Computed values

According to DFT-r2SCAN, YSb2O4Cl in P4/mmm, tetragonal has a lowest q = 0 optical phonon frequency ν_opt (minus sign if imaginary) of 69.42 cm^-1.
According to DFT-PBEsol, Ti2MoNi in P4/mmm, tetragonal has a lowest q = 0 optical phonon frequency ν_opt (minus sign if imaginary) of 113.9 cm^-1.
According to MACE-MPA-0 (machine-learned potential), Zn3Bi2 in P-3m1 has a lowest q = 0 optical phonon frequency ν_opt (minus sign if imaginary) of 35.71 cm^-1.
According to PET-MAD-S 1.6 (machine-learned potential), TaMo7 in Immm has a lowest q = 0 optical phonon frequency ν_opt (minus sign if imaginary) of 89.68 cm^-1.
According to r2SCAN+D3(BJ), C24H18N6 in P-1, triclinic (under 1 GPa) has a lowest q = 0 optical phonon frequency ν_opt (minus sign if imaginary) of 53.38 cm^-1.
At the PET-OMat-S (machine-learned potential) level, LiAg2NbSe4 in P-42m, tetragonal shows a lowest q = 0 optical phonon frequency ν_opt (minus sign if imaginary) of 43.43 cm^-1.
At the DFT-r2SCAN level, KLiPb2S3 in Cm, monoclinic shows a lowest q = 0 optical phonon frequency ν_opt (minus sign if imaginary) of 40.74 cm^-1, a one-third of the trace of the high-frequency dielectric tensor of 5.518 and a direction-averaged n(0) of 2.349.
At the PET-OMAD-S (machine-learned potential) level, BaGa2Se2Te2 in Cccm, orthorhombic shows a lowest q = 0 optical phonon frequency ν_opt (minus sign if imaginary) of 29.06 cm^-1.
According to PET-OMAD-S (machine-learned potential), Nb4GeC3 in P63/mmc, hexagonal has a lowest q = 0 optical phonon frequency ν_opt (minus sign if imaginary) of 57.38 cm^-1.
According to DFT-PBEsol, CaPt2Al in P4/mmm, tetragonal has a lowest q = 0 optical phonon frequency ν_opt (minus sign if imaginary) of 79.48 cm^-1.
According to PET-MAD-S 1.6+D3(BJ) (machine-learned potential), AgCd2InS4 in I-42m has a lowest q = 0 optical phonon frequency ν_opt (minus sign if imaginary) of 34.72 cm^-1.
According to PET-MAD-S 1.6 (machine-learned potential), Zr12In2BiAs in Fm-3, cubic has a lowest q = 0 optical phonon frequency ν_opt (minus sign if imaginary) of 86.39 cm^-1.
At the DFT-PBEsol level, Y2Zr2Se3S3 in Pm, monoclinic shows a lowest q = 0 optical phonon frequency ν_opt (minus sign if imaginary) of 94.34 cm^-1.
At the DFT-PBEsol level, CaIn2Bi2 in P63/mmc, hexagonal shows a lowest q = 0 optical phonon frequency ν_opt (minus sign if imaginary) of 20.36 cm^-1.
At the PET-MAD-S 1.6 (machine-learned potential) level, TiIrRhGa in I-4m2, tetragonal shows a lowest q = 0 optical phonon frequency ν_opt (minus sign if imaginary) of 115.4 cm^-1.
According to PET-OMAD-S (machine-learned potential), MgZn3Se4 in P-43m has a lowest q = 0 optical phonon frequency ν_opt (minus sign if imaginary) of 66.88 cm^-1.
At the MACE-MPA-0+D3(BJ) (machine-learned potential) level, NdAgSeTe in R-3m shows a lowest q = 0 optical phonon frequency ν_opt (minus sign if imaginary) of 19.15 cm^-1.
According to PET-OMat-S (machine-learned potential), VAu2 in Immm (remark: not the ground state; doubtful: it relaxed to a cell whose proportions differ from the given one's by over 8%) has a lowest q = 0 optical phonon frequency ν_opt (minus sign if imaginary) of 114.7 cm^-1.
At the DFT-PBEsol level, B4P3Bi in I-42m, tetragonal shows a lowest q = 0 optical phonon frequency ν_opt (minus sign if imaginary) of 179.2 cm^-1.
According to DFT-PBEsol, NbRuCoIr in F-43m has a lowest q = 0 optical phonon frequency ν_opt (minus sign if imaginary) of 36.51 cm^-1.
According to DFT-PBEsol, MnCoNbSi2 in I-4m2, tetragonal (remark: not the ground state) has a lowest q = 0 optical phonon frequency ν_opt (minus sign if imaginary) of 144.8 cm^-1.
At the PET-OMat-S (machine-learned potential) level, Hf2MnCo3 in P63/mmc, hexagonal (remark: not the ground state) shows a lowest q = 0 optical phonon frequency ν_opt (minus sign if imaginary) of 61.84 cm^-1.
According to MACE-MPA-0 (machine-learned potential), Ga3BN2As2 in Pm has a lowest q = 0 optical phonon frequency ν_opt (minus sign if imaginary) of 81.43 cm^-1.
At the PET-OMat-S (machine-learned potential) level, SrLa2Ag3Au3 in P-62m shows a lowest q = 0 optical phonon frequency ν_opt (minus sign if imaginary) of 36.86 cm^-1.